First-principles data

1. reaction Rh(acac)(cod)* + O* → Rh(cyclo[CH2CH2CHCHCH2CHCHCH])(acac)* + OH* on Rh(111) precovered with 5.1 O per nm², 1.57 nm² cell, acac: acetylacetonate, cod: 1,5-cyclooctadiene: RPBE//rev-vdW-DF2 (remark: the clean surface's cell may differ in width; it binds differently on the clean surface) energy of the transition state less that on the clean surface, both relative to the gas 0.76 eV